Calculated properties

Compound & Space group & Method & Result & experiment \\
\hline
SrC2 & P3121 & HSE06 & calculated minimum vertical gap between the valence and conduction bands 4.02 eV & - \\
S38Ta6TiV12W & P1 & HSE06 & calculated minimum vertical gap between the valence and conduction bands 0.83 eV & - \\
2H-Br2La & - & HSE06 & calculated minimum vertical gap between the valence and conduction bands 1.63 eV & - \\
Zn3Be4O7 & P21 & r2SCAN & calculated minimum vertical gap between the valence and conduction bands 3.91 eV & - \\
Al5La7O24Ti3 & R3 & HSE06 & calculated minimum vertical gap between the valence and conduction bands 4.81 eV; mass per unit volume 6.11 g/cc; decomposition energy (negative if stable) 22 meV atom⁻¹ & - \\
NaReN2 & P63/mmc & HSE06 & calculated minimum vertical gap between the valence and conduction bands 2.65 eV; calculated band gap with SOC 0.69 eV & - \\
BiOSe & I4/mmm & HSE06 & calculated minimum vertical gap between the valence and conduction bands 1.29 eV & - \\
chalcopyrite CuGaTe2 & I-42d & HSEsol & calculated minimum vertical gap between the valence and conduction bands 1.40 eV; mass per unit volume 6.05 g/cc; decomposition energy (negative if stable) -71 meV atom⁻¹ & band gap = 1.24 eV (chalcopyrite, direct), density = 5.87 g/cm³ (chalcopyrite) \\